DFT results

At the r2SCAN-D4//PBE0-D3(BJ) level, the gas-phase reaction Al(C2H5)2(dmap) → Al(CH3NCH2CH(CH3)O)(C2H5)2 + CH3 (dmap: 1-dimethylamino-2-propoxide) (remark: not checked against measurements) shows a ΔH_rxn at 298 K of 275.2 kJ/mol. At the r2SCAN-D4/SMD//B3LYP-D4 level, the aqueous-phase oxidation of Si(SiH3)F2-SiH3 (a model cluster for silicon) by HO2⁻ at the Si-Si bond (3 extra explicit H2O, [etchant] = 1 M, multistep oxidation pathway) (remark: this method missed its lab check; the change with temperature is unreliable) shows a lg(k/s⁻¹) per bond from Eyring theory at 80 °C and c(etchant) = 1 mol/L of 8.4.